La2IrS5 in Pbam by r²SCAN => shear modulus μ 38.1 GPa, Young's modulus (Y) 98.9 GPa, lateral contraction ratio ν 0.30, density 6.11 g/cm^3, bulk modulus 78.7 GPa, AU 0.76